DFT results

Crystal	Symmetry	Case	Method	Remark	Result
WMo11	Immm	neutral Mo vacancy (site 3 of 5), supercell of 24 atoms	DFT-HSE06	-	density of states N(E) averaged over approximately EF ± 0.4 eV 0.529 states/eV per atom
MgCdS2	Pmc2_1	-	HISS	-	calculated maximum gap around the Fermi energy 3.748 eV; calculated occupied-unoccupied gap 3.748 eV
HfTi2SiO8	Cmm2	-	MACE-MPA-0 (machine-learned potential)	-	E_f -3.1 eV/atom
MgFeRh4Al2	P4/mmm	Ga-on-Al substitution (site 1 of 2), 1-in-8 replacement	r2SCAN+rVV10	doubtful: it includes the strain energy of another functional's geometry	energy of substitution 0.7 eV